According to HSE06 (relaxed in HSE06), interstitial O in a non-crystalline In-Ga-Zn mixed oxide (In:Ga:Zn = 2:1:3 by moles of metal) (at a site where it rests at charge 0 as a peroxide ion, with O bonded to Zn at 1.98 Å, Zn at 2.06 Å, Zn at 2.07 Å, and O bonded to Zn at 1.92 Å, In at 2.20 Å) (remark: a learned potential made the glass; not checked against measurements, and a related check on crystals missed; one site in one model) has a U_eff of -0.74 eV.
According to r2SCAN with semicore states, an O atom (bonded to 5 Zn at 2.00 to 2.19 Å) in indium zinc oxide (amorphous, 1 In per 3 Zn) (defect-free quenched configuration #7) (remark: such values missed their lab check; a learned potential made the glass) has a ¹⁷O quadrupole coupling C_Q (eQV_zz/h) of 1.57 MHz.
According to rev-vdW-DF2, SiH$_{2}$Cl on Ni/Si-terminated NiSi(111) with 1.9 Me-amd nm⁻² preadsorbed (1.54 nm² cell, Me-amd: N,N'-dimethylacetamidinate) (remark: the layer rearranges into a higher form than its reference, and a lower one may exist; the search may have missed a lower arrangement of the layer) has a shortest Si-Si bond length at the adsorbate/surface interface of 2.34 Å, a d_Si–H of the adsorbed species of 1.50 Å and a d_Si–Cl of the adsorbed species of 2.14 Å.
According to PBEsol ΔSCF on r2SCAN+rVV10 geometries, a surface Ti atom (bonded to 5 N, and to In of the adsorbate; 0.1 Å below the adsorbate-free surface's top heavy atom) beside the adsorbed product of the step InMe3 → InMe2* + Me* on clean TiN(100) surface (surface coverage 0.86 nm⁻²) (remark: its lab check passed, but had no case like this; its calibration, in a metal, may not carry over; the product may have lower forms) has a BE(Ti 2p3/2) relative to the Fermi edge with single-line experimental calibration of 454.71 eV.
At the PBEsol at r2SCAN's lattice level, substitutional Al on the Si site next to substitutional B on the Si site in 3C-CSi (3C polytype, charge -1, Cs symmetry, local vibrational mode: the highest of 2, mainly a stretch of C-B, in a phonon gap) (remark: its lab check passed, but had no case like this) shows an ω$_{harm}$ of 704 cm⁻¹.
According to r2SCAN on HSE06 geometries, substitutional Zr on the In site next to a F interstitial defect in cubic In$_{2}$O$_{3}$ (charge +1, spin 1/2, on the In site with 6 O at a mean 2.19 Å, about C1 symmetry, nucleus: In with 6 O at 2.09 to 2.23 Å, 2.13 Å from the atom with the most spin) (remark: a lower, rearranged state exists; the isotropic part lacks core polarization) has an A$_{iso}$(¹¹⁵In) of -98.1 MHz and an anisotropic ¹¹⁵In hyperfine interaction constant b (A∥ = a + 2b) of -2.47 MHz.
According to DFT-HSE06, substitutional Ir on the Cd site in ordered Mg$_{0.75}$Cd$_{0.25}$Te [P$\bar{4}$3m] (ordered alloy, elemental reference states for all atomic chemical potentials) (remark: a hybrid suits this metal reservoir poorly; not checked against measurements) has a defect formation enthalpy with the Fermi energy at midgap of 2.98 eV, a ground-state defect charge for E$_{F}$ − E$_{V}$ = E$_{g}$/2 of 0.00 e, a defect formation energy of the +2 charge state for E$_{F}$ at the valence band edge of 2.19 eV, a defect formation energy of the +1 charge state for E$_{F}$ at the valence band edge of 2.33 eV, a defect formation energy of the 0 charge state for E$_{F}$ at the valence band edge of 2.98 eV and a defect formation energy of the -1 charge state for E$_{F}$ at the valence band edge of 5.03 eV.
At the DFT-r2SCAN level, O interstitial near the amorphous Al$_{2}$O$_{3}$/amorphous SiO$_{2}$ interface (within the a-SiO$_{2}$ film, 0.7 Å away from interface no. 2, (1 Al, 1 Si)-coordinated at net charge +1, (1 Al, 1 Si)-coordinated at net charge -2) (remark: one site in one model; the defect moves or rebonds away from this site; its depth differs with its charge; the same calculation in HSE06 missed its lab check) shows a defect level (0/-1) above E$_{V}$ of a-Al$_{2}$O$_{3}$ of 0.78 eV and a defect level (-1/-2) above E$_{V}$ of a-Al$_{2}$O$_{3}$ of 1.42 eV.